Calculated properties

formula & space group & system & method & result \\
\hline
Nb₂TaNa₃O₉ & Amm2, No. 38 & - & PBEsol & density 5.202 g/cm3; mean nearest-neighbour distance 2.036 Å; unit-cell edge length a 11.77 Å; lattice parameter b 5.590 Å; c-axis lattice parameter 5.625 Å; average of the 12 shortest interatomic distances from the Na site 2.802 Å \\
RhNiMo₆ & Pm3̄, No. 200 & -1% biaxial strain in the (110) plane & PBE & density 10.28 g/cm3; mean nearest-neighbour distance 2.509 Å; shortest bond length from Ni to its first coordination sphere 2.732 Å; longest Ni–neighbour distance in the first coordination sphere 2.763 Å; out-of-plane strain normal to (110) 1.036 % \\
Pb₅C₃Ge₂ & R3m, No. 160 & - & PBE & density 8.437 g/cm3; mean nearest-neighbour distance 2.493 Å; unit-cell edge length a 3.761 Å; c-axis lattice parameter 58.69 Å; average first-shell bond length around the Pb site 2.849 Å \\
Ga₂InLuO₆ & R3, No. 146 & - & PBE & density 7.413 g/cm3; mean nearest-neighbour distance 2.055 Å; unit-cell edge length a 5.352 Å; c-axis lattice parameter 14.23 Å; average of the 6 shortest interatomic distances from the Lu site 2.216 Å \\